formula & system & theory & remark & result \\
\hline
Li-Nb co-doped wurtzite GaN with 12.5% Li and 12.5% Nb on the cation sites & zero pressure, single Ga$_{36}$Li$_{6}$Nb$_{6}$N$_{48}$ SQS realization, uniform (no nucleation or domain walls) switching through the layered hexagonal structure & PBEsol & the same calculation in r2SCAN+rVV10 missed its lab check; real films switch at far lower fields & intrinsic coercive field from the maximum slope of the switching path, forward 19.6 MV/cm; intrinsic coercive field from max. dE/dP along the path, backward switching 18.6 MV/cm \\
amorphous InGaZnO4 & Zn atom (bonded to 4 O and 1 H; to 5 O without the defect; 1.75 Å from the defect) at interstitial H (charge -1; as H on metal; nearest metals Zn at 1.6 Å, Zn at 1.8 Å, Ga at 2.6 Å, Zn at 2.7 Å and In at 3.2 Å) & HSE06 on r2SCAN geometries & such values missed their lab check; a learned potential made the glass; usually not the lowest form at this charge & ⁶⁷Zn quadrupolar coupling constant C_Q -15.1 MHz \\
gas-phase reaction Ir(MeCp)(chd) → Ir(MeCp) + chd & chd: 1,3-cyclohexadiene & a collision-limit estimate on r2SCAN-D4//PBE0-D3(BJ) with Lindemann falloff & not checked against measurements; the products need a change of spin & log10 of the upper-bound first-order rate constant (s⁻¹) at 300 °C under 100 Pa of N$_{2}$ -20.0 \\
amorphous Ta$_{2}$O$_{5}$ with 4.7 OH/nm² & reaction O-H* + MoO2Cl2 → O-MoO2Cl* + HCl, 1.27 nm² surface unit cell & ωB97M-V//r2SCAN+rVV10 & not checked against measurements; one patch of a glass that a learned potential made; other bonds change too; the slab has a lower form & reaction energy from the separated reactants to the adsorbed products -1.23 eV; reaction energy from the separated reactants to the separated products -0.89 eV; desorption energy of the gaseous by-product 0.34 eV \\